Simulation summary

- KNaMnCl6 (P312): DFT-PBEsol net magnetic moment μ 0.33 μB per atom
- ordered Mg0.5Hg0.5MnS0.5Te1.5 (Pm): DFT-r2SCAN (remark: not the ground state) net magnetic moment μ 1.25 μB per atom
- Co4 Cu1 (I4/m): DFT (LDA) net magnetic moment μ 1.25 μB per atom
- Cl8 Cu2 K2 Pd1 (C2/m): DFT-r2SCAN net magnetic moment μ 0.15 μB per atom
- Co1 Fe2 Mn4 Ni3 Pd2 (I4mm): DFT-r2SCAN net magnetic moment μ 2.16 μB per atom
- Ag1 F4 Ni1 (Cmmm): DFT-PBEsol net magnetic moment μ 0.18 μB per atom
- Fe1 Ir1 Ti1 Zn1 (F-43m), up-up-down-down spin configuration: DFT-r2SCAN net magnetic moment μ 0.00 μB per atom
- Co3 Nb1 (I4/mmm): MVS net magnetic moment μ 0.71 μB per atom [measured: Co3 Nb1 (C15, Fd-3m): saturation moment per atom 0.128 μB]
- PdCrTe4 (P2/m): r²SCAN+rVV10 net magnetic moment μ 0.46 μB per atom
- Ca2 O6 Pt1 Ru1 (C2/m): r²SCAN+rVV10 net magnetic moment μ 0.20 μB per atom
- Mn1 Mo1 O6 Sr2 (I4/m): DFT-HSE06 (remark: doubtful) net magnetic moment μ 0.13 μB per atom
- CaCe2O4 (Fd-3m): PBEsol+SOC net magnetic moment μ 0.27 μB per atom